{"formula": "gaseous IrF6", "case": "name: iridium hexafluoride", "xc": "ωB97M-V//ωB97X-D3(BJ)", "remark": "the doublet is spin-contaminated, so the true gap may differ much", "E_elec(S = 1/2) − E_elec(S = 3/2) [eV]": 0.53}
{"formula": "gaseous RhCl(OH)", "case": "name: chloro(hydroxo)rhodium", "xc": "PBE0-D3(BJ)//ωB97X-D3(BJ)", "remark": "the doublet is spin-contaminated, so the true gap may differ much", "E_elec(S = 1/2) − E_elec(S = 3/2) [eV]": 0.30}
{"formula": "gaseous RuOBr", "case": "name: bromooxoruthenium", "xc": "PBE0-D3(BJ)//ωB97X-D3(BJ)", "remark": "a ground state's spin is unsure", "E_elec(S = 1/2) − E_elec(S = 3/2) [eV]": 0.16}
{"formula": "gaseous TiCpMe⁻", "case": "quartet, anion of: (cyclopentadienyl)(methyl)titanium", "xc": "ωB97M-V//ωB97X-D3(BJ)", "remark": "the doublet is spin-contaminated, so the true gap may differ much; a ground state's spin is unsure; more diffuse functions might bind the anion more", "E_elec(S = 1/2) − E_elec(S = 3/2) [eV]": 0.04}